First-principles data

At the LAK on r²SCAN geometries level, a Zn atom (bonded to 4 O at 1.90 to 2.20 Å) in amorphous In-Ga-Zn oxide (In:Ga:Zn = 1:1:2) (defect-free, quenched sample 8) (remark: such values missed their lab check; a learned potential made the glass; the sign means little, as η is near 1) shows a ⁶⁷Zn quadrupolar coupling constant C_Q of 29.0 MHz.
At the LC-ωPBE-D3(BJ)/SMD//B3LYP-D4 level, NH₃-promoted aqueous hydrolysis of the Si–H bond in a SiH₂(SiH₃)-H cluster representing silicon (with 3 extra explicit water molecules and 1 M etchant, via an associative route) (remark: this method missed its lab check) shows a G_rel of the reactant complex (RC) at 25 °C, with the infinitely separated reactants set to zero of 28.5 kJ mol⁻¹, a Gibbs energy of activation for TS1 measured from the separated reactants (Si-O formation and H transfer, 25 °C) of 75.9 kJ mol⁻¹, a ΔG_IM relative to the sum of the isolated reactants (adduct intermediate, T = 25 °C) of 71.9 kJ mol⁻¹, a Gibbs energy of the second transition state relative to the separated reactants (Si-N forms, Si-H breaks and H transfer, 25 °C) of 89.8 kJ/mol and a product-complex free energy at 25 °C, referenced to the free reactants of -28.6 kJ mol⁻¹.
According to r²SCAN+rVV10, a P atom (in a molecule with no bond to the surface; bonded to 3 C) of intact adsorbed PEt3 on α-cristobalite SiO2(101) with 4.9 single silanols per nm² (coverage 0.61 per nm²) has a r(P-C) of 1.84 Å and a z − z(top heavy atom of the adsorbate-free surface) of 1.9 Å.
At the r²SCAN+rVV10 level, the reaction SiHCl2* → SiHCl* + Cl* (decomposition of an adsorbed fragment; the group's Cl moves to a surface Ge atom that is bonded to its site, and its Si atom bonds to a surface Ge atom that is bonded to its site) at neighbouring atoms of two dimers in one row (Ge-SiHCl2 and Ge-H) on otherwise clean germanium (001)-(2×1) surface (lateral cell area of 2.56 nm²) (remark: the reference surface relaxed to a lower form) shows an E_ZPE(TS) − E_ZPE(initial state) of -0.02 eV.